adsorbate-free Co(0001), intact adsorbed HfI4, adsorbed at a surface density of 1.19 × 10¹⁴ per cm² by r2SCAN on r2SCAN+rVV10 geometries -> work function Φ of the adsorbate/substrate system 4.08 eV
bare cubic TaN(100), distorted, intact adsorbed Hf(NMe2)4, coverage 0.65 per nm² by r2SCAN on r2SCAN+rVV10 geometries (remark: the thin slab distorts; the surface is metastable, as it has a lower form) -> work function Φ of the adsorbate/substrate system 2.42 eV